Rh4NiPdZn6 in I4/mmm; MACE-MPA-0 (machine-learned potential); modulus of rigidity (Hill average) 62.39 GPa; aggregate Young's modulus Y (VRH) 164.3 GPa; frequency of the highest optical mode at Γ in the computed cell 219.4 cm-1; mixing enthalpy with respect to P4/mmm Rh₂PdZn₃ and P4/mmm Rh₂NiZn₃ 10.37 meV per atom; νH 0.317; polycrystalline longitudinal sound velocity 4.876 km s⁻¹
AlNbCN in No. 156; GGA-PBEsol; electronic density of states near the Fermi level (within about 0.2 eV) 0.655 states/eV per atom; ⟨vF⟩ 2.272 10⁵ m/s
MgPbSSe in No. 10; r²SCAN; hole effective mass mh* harmonically averaged over directions 0.312 m_e; modulus of rigidity (Hill average) 33.76 GPa; aggregate Young's modulus Y (VRH) 85.90 GPa; νH 0.272; polycrystalline longitudinal sound velocity 4.220 km s⁻¹; vt (polycrystal) 2.361 km s⁻¹
HfZrSbAs in P63mc, Nb substituting for Zr, 1 in 8; r²SCAN; substitution energy E_sub 1.57 eV
Sr₃MnN₃ in No. 176, S replacing N (S_N), 1 in 12; r²SCAN; substitution energy E_sub -0.94 eV
Ca₄CuSe₅ in No. 71; PET-MAD-S 1.6 (machine-learned potential); formation energy from the elements -1.77 eV atom⁻¹
K₂RuBr₆(0 0 1) in No. 12, 11.8 Å film; HSE06; surface energy γ 0.06 J/m^2
BaZn, (110) thin film, about 11 Å thick, with La for the outermost Ba; GGA-PBEsol; work function Φ 3.17 eV
RhCo₂Ni(1 1 0) in No. 99, 7.2 Å film; r²SCAN; calculated band-gap energy 0.00 eV
HfTi3C2N2 in P4mm, V substituting for Ti (site 1 of 3), 1 in 12; r2SCAN+rVV10; substitution energy E_sub 1.51 eV
BeSiSb₂ in No. 122; GGA-PBEsol; elastic modulus C13 41.53 GPa; elastic modulus C33 103.1 GPa; elastic modulus C44 49.93 GPa; νH 0.230; polycrystalline longitudinal sound velocity 4.936 km s⁻¹; vt (polycrystal) 2.925 km s⁻¹
Ba₃Ga₂ in No. 127, neutral Ba vacancy (V_Ba) (4-fold site), 30-atom cell; r²SCAN; average outward relaxation of the first-neighbor shell around the defect 0.126 angstrom; maximum host-atom displacement Δr_max 0.294 angstrom
YNbIr₂Sb₂ in No. 31; r²SCAN; hole effective mass mh* harmonically averaged over directions 0.519 m_e
Mg₅In₂Ga in No. 12; LDA; electronic density of states near the Fermi level (within about 0.4 eV) 0.359 states/eV per atom
Zr₂GaSb₃ in No. 115; optB88-vdW; electronic density of states near the Fermi level (within about 0.4 eV) 0.388 states/eV per atom
Hf₃Zr₃TaN₈ in No. 166, neutral Zr vacancy (V_Zr), 30-atom cell, from the pure elements; GGA-PBEsol; E_f 3.76 eV